First-principles data

Compound	Space group	Case	Theory	Remark	Result
amorphous SiO$_{2}$ network	-	one CH4 molecule, most stable site in a single supercell, center 3 Å from the nearest unperturbed host atom, shortest guest–host distance d(H–O) = 2.44 Å, static	r2SCAN+rVV10	a learned potential made the glass	harmonic wavenumber of the guest with the glass held still (highest mode) 3170 cm-1; harmonic wavenumber of the guest with the glass held still (2nd highest mode) 3140 cm-1; harmonic wavenumber of the guest with the glass held still (3rd highest mode) 3120 cm-1; harmonic wavenumber of the guest with the glass held still (4th highest mode) 3010 cm-1; harmonic wavenumber of the guest with the glass held still (5th highest mode) 1550 cm-1; harmonic wavenumber of the guest with the glass held still (6th highest mode) 1540 cm-1
reaction Ru(chd)* → Ru* + chd* on Ru(0001)	-	chd: 1,3-cyclohexadiene	rev-vdW-DF2	this method missed its lab check	activation barrier from the adsorbed reactant 0.52 eV
Si(NH$_{2}$)$_{3}$-H(aq)	-	prior to attack on the bond marked by the dash	ωB97M-V/SMD//B3LYP-D4	-	Si-H Wiberg bond order (bond to the leaving group) 0.83; intrinsic atomic orbital charge on the central Si 1.52 e; intrinsic atomic orbital charge on the leaving H -0.24 e; HOMO energy -9.310 eV; LUMO energy (may be a diffuse state) 1.067 eV
Ti-doped polar orthorhombic ZrO$_{2}$ (Pca2₁) with Ti on 6.25% of cation sites	-	ε$_{biax}$ = -1%, (111) film, one Zr$_{30}$Ti$_{2}$O$_{64}$ SQS, monodomain, axes: 1 long, 3 along P (P = 0 in fluorite)	r2SCAN+rVV10	not checked against measurements	piezoelectric constant d33,f of a clamped film (along its normal) -2.52 pm/V
aqueous conversion of [Fe(OH)3(H2O)]⁻ (distorted tetrahedral, quintet) to [Fe(OH)3]⁻ (trigonal planar, quintet)	-	atom balance closed with H2O(liq)	LC-ωPBE-D3(BJ)/SMD//B3LYP-D4 with no outer waters	not checked against measurements	standard Gibbs energy change at 25 °C -19.7 kJ/mol
wurtzite AlN with Er on 50% of the cation sites	-	stress-free, one quasi-random Al24Er24N48 cell	r2SCAN	the same calculation in HSE06 missed its lab check; 4f levels left out	computed band gap (counting any defect levels) 2.88 eV
interstitial H in amorphous In-Ga-Zn oxide (In:Ga:Zn = 3:2:1)	-	charge +1, as a hydroxyl whose O is bonded to Ga at 1.93 Å, In at 2.23 Å, with the next O 1.75 Å from H	r2SCAN	a learned potential made the glass; this method's wavenumbers just missed their lab check	harmonic O-H stretch wavenumber 3292 cm-1; O-H bond length 0.987 Å; Bader charge of H 0.61 e
dissociative electron attachment to gas-phase SiF$_{2}$BrI yielding F⁻ and SiFBrI	-	-	CCSD(T)//ωB97X-D3(BJ)	not checked against measurements	thermochemical threshold energy at 0 K 3.25 eV
SrNi3Ge2	P63/mmc	r2SCAN structure	PBEsol + Boltzmann transport with a constant mean free path	the same calculation in r2SCAN missed its lab check; so anisotropic that a polycrystal's value can lie far from the mean	apparent carrier density from the size of the mean Hall coefficient at 295 K 2.03 ×10²² cm⁻³; Hall mobility at 295 K per nm of mean free path 2.36 cm²/(V s)
elementary step CHCHCHCHC* → CHCHCHC* + CH* on NiAl(110) with mixed Al/Ni termination	-	-	rev-vdW-DF2	this method missed its lab check	activation barrier from the adsorbed reactant 1.50 eV
4H-SiC (P63mc) with As on 2.08% of the Si sites (1.0×10²¹ cm⁻³)	-	periodic array of neutral dopants, site beside 4 C (quasi-cubic), at the undoped r2SCAN lattice, site symmetry 3m	r2SCAN	not checked against measurements; another form is close in energy, and other methods may prefer it	change from spin-orbit coupling in the Fermi level's depth in the band (undoped host with as many electrons in rigid bands) 0.000 eV
gas-phase reaction La(iPr-amd)3 + H2O → La(OH)(iPr-amd)2 + HiPr-amd	-	iPr-amd: N,N'-diisopropylacetamidinato	PBE0-D3(BJ)	not checked against measurements	reaction enthalpy at 298 K 21.7 kJ/mol; reaction entropy at 298 K and 1 bar 83 J/(mol K)
neutral Cr atom interacting with a neutral Br atom in vacuum	-	b = 0 trajectory on the lowest electronic state found, as a function of relative translational energy	scalar-relativistic CCSD(T)	not checked against measurements	distance of closest approach (at 1 eV) 1.758 Å; distance of closest approach (at 3 eV) 1.683 Å; distance of closest approach (at 10 eV) 1.523 Å; distance of closest approach (at 30 eV) 1.303 Å; distance of closest approach (at 300 eV) 0.797 Å; distance of closest approach (at 1000 eV) 0.555 Å
H/Si(100)-(2×1) at 1 ML coverage (one H on each dimerized Si)	-	band of the Si-H stretch of SiH bonded to three Si (2 modes per cell) at the reacting site before the step Si-H* + SiMe3Cl → Si-SiMe3* + HCl, cell area 1.2 nm²	rev-vdW-DF2	-	harmonic wavenumber (intensity-weighted mean) 2081 cm-1
bare (110) face of molybdenum	-	reaction MoCl5 → MoCl5* (between the inhibitors) at a full inhibitor layer of 1-hexyne (bound by BuCCH → C6H9* + ½ H2; 5.9 per nm²), less one molecule per cell,, 1.54 nm² supercell	optB88-vdW//r2SCAN+rVV10	not checked against measurements	reaction energy (from the separated reactants to the adsorbed products) -1.58 eV
monoclinic HfO$_{2}$	-	H$_\text{i}$–C$_\text{O}$ pair, 3-fold Hf-coordinated O site, mean distance 2.08 Å, total magnetic moment 1 μB for q = +2 and 0 μB for q = +1	HISS	it has rearranged away from the named sites; one charge is never the lowest (negative U); such values missed their lab check	emission width at 0 K (electron capture at charge +2) 0.56 eV
amorphous InGaZnO4 of low density (5.24 g/cm³)	-	Zn atom (bonded to 4 O; 2.41 Å from the defect) at interstitial H (charge -1; as a hydroxyl; nearest metals Zn at 2.4 Å, Zn at 2.4 Å, Ga at 2.6 Å, In at 2.9 Å and In at 3.5 Å)	LAK on r2SCAN geometries	such values missed their lab check; a learned potential made the glass; it may ionize in a larger cell; metals trap two of the electrons, and in HSE06 such forms are almost never as stable as charge +1	quadrupole coupling C_Q of ⁶⁷Zn 34.6 MHz
initially bare Ge(100), with buckled dimers (p(2×2)), after adsorbing 3.1 Br per nm²	-	removal of one surface atom as GeBr(g), 1.28 nm² cell	RPBE//r2SCAN+rVV10	not checked against measurements; an upper bound	removal energy (at the easiest site found, with any ligands taken from the surface) 3.15 eV
CH3CH2CH adsorbed on Co/Si-terminated CoSi(100)	-	-	rev-vdW-DF2	this method missed its lab check	formation energy (against CH4(g) and H2(g)) 1.80 eV
EtSH adsorbed on TiN(111), with a full layer of O in the places of the next N	-	non-dissociative adsorption, θ = 1.08 nm⁻²	r2SCAN+rVV10	an idealized termination	shortest bond from adsorbate S to surface Ti 2.69 Å
ZB Al$_{0.75}$Sc$_{0.25}$N containing titanium dopants on 18.8% of cation sites and compensating cation vacancies at a site fraction of 6.25%	-	relaxed lattice parameters and positions (zero stress), one Al$_{24}$Sc$_{12}$Ti$_{9}$N$_{48}$ SQS, no configurational averaging	r2SCAN+rVV10	-	effective coordination number of N 3.5; mean bond length of N 1.938 Å
Pt(CH$_{2}$CHCH$_{2}$)* → Pt* + CH$_{2}$CHCH$_{2}$* on the Si-terminated PtSi(011) surface (b < a < c)	-	-	harmonic transition-state theory on RPBE//rev-vdW-DF2	-	log10 of the forward rate constant in s⁻¹ (200 °C) 6.9; log10 of the forward rate constant in s⁻¹ (300 °C) 7.9; log10 of the forward rate constant in s⁻¹ (400 °C) 8.5; log10 of the backward rate constant in s⁻¹ (300 °C, per site at unit coverages) 12.0
NbPdSi	Pnma	r2SCAN structure, axes b < a < c	LAK	-	product ρλ of resistivity and mean free path (constant mean free path, along a) 18.1 ×10⁻¹⁶ Ω m²; product ρλ of resistivity and mean free path (constant mean free path, along b) 21.1 ×10⁻¹⁶ Ω m²; product ρλ of resistivity and mean free path (constant mean free path, along c) 17.3 ×10⁻¹⁶ Ω m²; product ρλ of resistivity and mean free path (constant mean free path, from the conductivity's mean over directions) 18.7 ×10⁻¹⁶ Ω m²
a layer of atomic F on the Si-terminated IrSi(011) surface	-	axes b < a < c, 10.2 F atoms/nm²	RPBE on rescaled rev-vdW-DF2 geometries	the same calculation in rev-vdW-DF2 missed its lab check on pure metals; metastable, as a structure with another adatom moved lies lower	mean adsorption energy per F atom (F taken from gaseous HF minus ½ H2, negative if exothermic) -0.67 eV